DFT results

According to r2SCAN meta-GGA, a neutral O interstitial in CaAg2Cu9 (C2/m) (36-atom cell) has a DOS near EF (about ±0.4 eV) of 0.293 states/eV per atom.
At the BEEF-vdW level, a (010) film of TiNi5 (about 10 Å thick) shows a DOS near EF (about ±0.2 eV) of 1.136 states/eV per atom.
At the PET-OMat-S (machine-learned potential) level, InGaAl6N8 (P3m1) shows a heat of formation of -1.11 eV/atom.
According to vdW-DF3-opt2, the TiSe2 (0 0 1) surface (Fd-3m) (12.6 Å film) has a surface energy per unit area of 0.55 J/m^2.
At the rVV10 level, a neutral O interstitial in SbP (P-1) (36-atom cell) shows a displacement d_max of the most displaced host atom of 0.314 Å.
According to DFT (PBEsol), InGa3Al6As6Sb4 (C2) has a conduction-band effective mass of 0.07 mₑ.
At the r2SCAN meta-GGA level, a C dopant on a N site (site 3 of 4) in Ta2Nb5N7 (P-6m2) (14.3% C) shows a cell parameter a of 2.962 Å, a lattice constant c of 20.12 Å, a mean dopant-site bond length (CN = 6) of 2.222 Å and a relative change in volume per atom of 0.752 %.
According to MACE-MPA-0 (machine-learned potential), Re2WNi12 (I4/m) has a Voigt–Reuss–Hill shear modulus of 114.8 GPa, an E_Hill of 298.1 GPa, a second-order elastic constant C11 of 358.0 GPa, a second-order elastic constant C12 of 174.0 GPa, a second-order elastic constant C13 of 199.2 GPa and a second-order elastic constant C33 of 358.2 GPa.
At the r2SCAN meta-GGA level, an In dopant on a Mg site (site 2 of 3) in Mg7Sb (P-6m2) (1 in 42) shows a DOS near EF (about ±0.4 eV) of 0.347 states/eV per atom.
At the BEEF-vdW level, La3PAs2 (Immm) shows a calculated electronic band gap of 0.00 eV.
At the r2SCAN meta-GGA level, a neutral Al monovacancy in TiAl2 (I4/mmm) (27-atom cell) shows a DOS near EF (about ±0.4 eV) of 0.628 states/eV per atom.
At the PET-OMat-S (machine-learned potential) level, an Y dopant on a Ta site in wolframite-type GaTaO4 (1 in 4) shows a substitution energy of 3.46 eV.
According to DFT-LDA, the (100) surface of Ag7Cu (Cmmm) (15.5 Å film) (remark: doubtful: it includes the strain energy of another functional's geometry) has a surface energy per unit area of 1.34 J/m^2.
At the r2SCAN meta-GGA level, Ta6W5Al (Immm) shows a cell parameter a of 4.549 Å, a b lattice parameter of 6.457 Å, a lattice constant c of 13.73 Å, a crystal density of 16.73 g/cc, a ⟨dNN⟩ of 2.774 Å and a min. internuclear distance of 2.761 Å.
At the MACE-MPA-0 (machine-learned potential) level, a neutral S interstitial in Al2SSe2 (Imm2) (45-atom cell, from the pure elements) shows a formation enthalpy of 0.81 eV.
According to DFT-LDA, the Ca2Ni2Zn (1 0 0) surface (Immm) (4.1 Å film) (remark: doubtful: it includes the strain energy of another functional's geometry) has a surface energy per unit area of 1.13 J/m^2.
Experiment gives undoped TiS2 (C6, P-3m1) an optical gap of 0.7 eV (298 K, Ti1+xS2, x near 0). According to HSE06 hybrid DFT, a Te dopant on a Ti site in TiS2 (I4_1/amd) (1 in 8) has a calculated max. energy gap near EF of 0.249 eV and a calculated gap between the highest occupied and lowest unoccupied levels of 0.249 eV.
At the SCAN0 level, SrRuP2O8 (C2/m) (remark: doubtful) shows a calculated max. energy gap near EF of 3.316 eV.
At the DFT (PBEsol) level, Ni3CuAl2 (P4/mmm) shows a heat of formation of -0.46 eV/atom.
According to optPBE-vdW, the (110) surface of CoNi3 (P4/mmm) (3.5 Å film) has a work function Φ of 5.11 eV.
According to DFT (PBEsol), Li8Ba2Bi3Sb (Pm) has a harmonic mean of the directional hole effective masses of 0.234 mₑ and a mixing enthalpy with respect to R-3m Li4BaBi2 and R-3m Li4BaSb2 of 0.772 meV atom⁻¹.
According to SCAN, the Ag2Au2AsF (0 1 0) surface (Fdd2) (7.1 Å film) (remark: doubtful: it includes the strain energy of another functional's geometry) has a surface energy per unit area of 0.21 J/m^2.
At the DFT (PBEsol) level, TiTa2Ge6 (C222) shows a DOS near EF (about ±0.4 eV) of 0.306 states/eV per atom.
At the HSE06 hybrid DFT level, the BaAgBiTe3 (0 1 0) surface (P2_1/m) (4.5 Å film) shows a ⟨dNN⟩ of 2.916 Å, a slab thickness between the outermost nuclei of 3.346 Å and a min. internuclear distance of 2.797 Å.